Crystal & Symmetry & Case & Method & Elastic shear modulus [GPa] & Elastic modulus (E) [GPa] \\
\hline
TlAsO2 & Cc & - & r2SCAN+rVV10 & 11 & 28 \\
rhombohedral Re2Rh2Ir & R3m, rhombohedral & - & r2SCAN & 173 & 444 \\
rhombohedral Li2EuBe2Ge2 & R-3m, rhombohedral & - & r2SCAN+rVV10 & 35 & 83 \\
cubic Mn3AlC & Pm-3m, cubic & - & r2SCAN & 78 & 192 \\
cubic Os2MnGa & Fm-3m, cubic & - & r2SCAN & 149 & 377 \\
tetragonal PtCu3Zn4 & I4/mmm, tetragonal & - & r2SCAN & 46 & 126 \\
hexagonal ScNi2BeZn2 & P6/mmm, hexagonal & - & r2SCAN & 46 & 122 \\
orthorhombic Zr3V5N4 & Pmm2, orthorhombic & - & PBE & 124 & 312 \\
monoclinic Co2O(PO4) & C2/c, monoclinic & - & r2SCAN+U & 79 & 202 \\
ScCuGe & P-62m & - & r2SCAN & 75 & 185 \\
rhombohedral V3Cr2Al2C3 & R-3m, rhombohedral & nonmagnetic calculation & r2SCAN & 148 & 359 \\
hexagonal NiWN2 & P63/mmc, hexagonal & - & r2SCAN & 163 & 415 \\
tetragonal CoPd2Be2 & I4/mmm, tetragonal & - & r2SCAN & 90 & 231 \\
tetragonal ZrGa4 & I4/mmm, tetragonal & - & PBE & 39 & 100 \\
hexagonal TiCuGa & P63/mmc, hexagonal & - & r2SCAN & 82 & 206 \\
tetragonal Rh8IrAg3Zn12 & I4/mmm, tetragonal & - & r2SCAN & 76 & 199 \\